{"compound": "trigonal SrCa₃Zn₈", "space_group": "No. 156", "system": "neutral Sr-on-Ca antisite defect (next to 3 Ca, 1 Sr and 12 Zn), 36-site supercell", "method": "r²SCAN+SOC", "mean density of states in a window of roughly ±0.4 eV centred on EF [states/eV per atom]": 0.437}
{"compound": "CdZn7Te8", "space_group": "Cm", "system": "Al substituting for Zn (site 6 of 7), 1 in 21", "method": "optPBE-vdW", "remark": "doubtful: it includes the strain energy of another functional's geometry", "ΔE_sub [eV]": 0.85}
{"compound": "Ta7Cr6", "space_group": "R-3m", "system": "(10-11) surface, 8.4 Å film", "method": "HSE", "remark": "doubtful: it includes the strain energy of another functional's geometry", "surface energy γ [J/m²]": 3.26}
{"compound": "monoclinic MgLa₂ZrO₆(010) surface", "space_group": "No. 14", "system": "8.6 Å slab", "method": "GGA-PBEsol", "surface energy γ [J/m²]": 1.18}
{"compound": "trigonal Cd₂Zn₂SeTe₃", "space_group": "No. 156", "system": "substitutional I on the Te site (site 2 of 3), substitution level 1/12", "method": "HSE", "ΔE_sub [eV]": 0.98}
{"compound": "tetragonal NaTaN₂", "space_group": "No. 122", "method": "HISS", "theoretical energy gap [eV]": 4.31}
{"compound": "orthorhombic HfZr₂TiN₂(010) surface", "space_group": "No. 38", "system": "3.8 Å slab", "method": "r²SCAN", "remark": "doubtful: it includes the strain energy of another functional's geometry", "surface energy γ [J/m²]": 2.33}
{"compound": "orthorhombic Ca₅Pd₂Ge", "space_group": "No. 69", "system": "substitutional Ni on the Pd site, substitution level 1/8", "method": "HSE", "ΔE_sub [eV]": 1.60}